First-principles data

Within r2SCAN+U, Ti₄HfPb₅O₁₅ (Cm) is found to have a mass that the first step gives off as O2 of 1.2 %.
Within r2SCAN meta-GGA, CsSn4O8 (I4/m) is found to have a mass that the first step gives off as O2 of 1.4 %.